Computed values

| Crystal | Space group | System | Functional | Remark | Result |
|---|---|---|---|---|---|
| cubic Al1 Os1 | Pm-3m, no. 221 | randomly distributed substitutional Al on Os sites, 6.1 defects per 100 lattice sites, i.e. 12% of the Os sublattice | r2SCAN on PBEsol geometries | - | density of states at the Fermi level 0.52 states/(eV atom) |
| the gas-phase dissociative ionization e⁻ + Fe(C4H6)(CO)3 → Fe(C4H6)(CO)2 + CO⁺ + 2 e⁻ | - | ligand: butadiene | ωB97M-V//ωB97X-D3(BJ) | not checked against measurements; the double hybrid and the other functionals disagree; a ground state's spin is unsure | thermochemical threshold energy at 0 K 15.73 eV |
| gaseous AlMe(NHMe) | - | name: methyl(methylamido)aluminium | binary-encounter-Bethe (BEB) theory on Hartree-Fock orbitals with an ωB97M-V threshold | not checked against measurements | total electron-impact ionization cross section at 50 eV 11.3 Å²; total electron-impact ionization cross section at 70 eV 11.6 Å²; total electron-impact ionization cross section at 100 eV 11.1 Å²; total electron-impact ionization cross section at 200 eV 8.54 Å²; total electron-impact ionization cross section at 500 eV 4.90 Å²; total electron-impact ionization cross section at 1000 eV 2.94 Å² |
| dried non-crystalline SiO2 with strained, surface-exposed Si and free OH at an areal density of 1.4 nm⁻² | - | N atom (bonded to 2 C, and to Si of the surface) of intact adsorbed imidazole, 0.69 nm⁻² coverage | HSE06 ΔSCF on r2SCAN+rVV10 geometries | its lab check passed, but had no case like this; one small patch, and a learned potential made the glass; the surface is metastable, as it has a lower form | core-level N 1s binding energy (from the vacuum level of the adsorbate-free surface, calibrated to one measured line) 407.10 eV |
| product complex for the gas-phase abstraction reaction NbF5 + CH3 → NbF4 + CH3F | - | spin-1/2 state | ωB97X-D3(BJ) | - | Nb-F distance (bond that the reaction breaks) 2.36 Å; Nb-F Mayer bond order (bond that the reaction breaks) 0.16; C-F distance (bond that the reaction forms) 1.42 Å; C-F Mayer bond order (bond that the reaction forms) 0.76 |
| amorphous In-Ga-Zn oxide (In:Ga:Zn = 5:1:3) | - | In atom (bonded to 5 O; 3.01 Å from the defect) at interstitial H (charge -1; as a hydroxyl; nearest metals Ga at 2.4 Å, In at 2.4 Å, In at 2.7 Å, Ga at 2.9 Å and In at 2.9 Å) | r²SCAN | such values missed their lab check, which had only other elements; a learned potential made the glass; the structure isn't a minimum in HSE06; metals trap two of the electrons, and in HSE06 such forms are almost never as stable as charge +1; includes a lasting rearrangement of the glass | quadrupole coupling C_Q of ¹¹⁵In 152 MHz; field-gradient asymmetry η 0.69 |
| Mo (110), bare | - | reaction MoOCl4 → MoCl4* + O*, 1.12 nm² supercell, gas pressure 10 Pa | transition-state theory on r2SCAN+rVV10 | this method missed its lab check on sticking probabilities; a higher saddle may lie on the way; a lower, reacted state exists; a structure isn't fully relaxed; an unconfirmed saddle; with estimated vibrations | log10 of the net rate per site in s⁻¹, ignoring competing reactions (150 °C) 4.2; log10 of the net rate per site in s⁻¹, ignoring competing reactions (250 °C) 4.2; log10 of the net rate per site in s⁻¹, ignoring competing reactions (350 °C) 4.1; log10 of the net rate per site in s⁻¹, ignoring competing reactions (450 °C) 4.1 |
| non-crystalline HfO2 carrying 6.7 OH per nm² of surface | - | Zr atom (in C8H25N4Zr; bonded to 4 N, and to 2 O of the surface) of reacted Zr(NMe2)4 (turned into C8H25N4Zr (with H from the slab, on Hf and O)), 0.84 nm⁻² coverage | r2SCAN ΔSCF on r2SCAN+rVV10 geometries | not checked against measurements; one small patch, and a learned potential made the glass; other products may be lower; less sure for a transition metal in a compound | core-level Zr 3d5/2 binding-energy shift (relative to Zr bonded to 4 N in gaseous Zr(NMe2)4) 0.62 eV; initial-state part of the Zr 3d5/2 shift (relative to Zr bonded to 4 N in gaseous Zr(NMe2)4) 1.50 eV; final-state (screening) part of the Zr 3d5/2 shift (relative to Zr bonded to 4 N in gaseous Zr(NMe2)4) -0.88 eV |
| gaseous Mo(NtBu)2F2 | - | name: bis(tert-butylimido)difluoromolybdenum | ωB97M-V without VV10//ωB97X-D3(BJ) | - | dipole moment 4.04 D |
| zincblende GaAs | - | Sb-on-Ga substitution (Sb_Ga), net charge: +1, unpaired electrons: 1 | r²SCAN | - | displacement of Sb from the lattice site 0.02 Å |
| InGaZnO4 | P2/m | interstitial H next to interstitial O, with its cations ordered, in its lowest form at each charge | HSE06 | not checked against measurements | transition level above valence band (+1/-1) 2.02 eV; pressure coefficient of the transition level's height above the valence band (+1/-1) -8 meV/GPa; pressure coefficient of the transition level's depth below the conduction band (+1/-1) 31 meV/GPa |
| polar orthorhombic ZrO2 whose cation sites are 6.25% Al and 6.25% Gd, with 3.12% of the O sites vacant to compensate | - | zero stress, one Zr28Al2Gd2O62 special quasirandom structure (SQS) | PBEsol | a more distorted form of the stress-free polar phase is lower | mean static permittivity (at fixed strain) 26.6; static permittivity along the long axis a (at fixed strain) 21.2; static permittivity along b (at fixed strain) 28.9; static permittivity along the polar axis c (at fixed strain) 29.8 |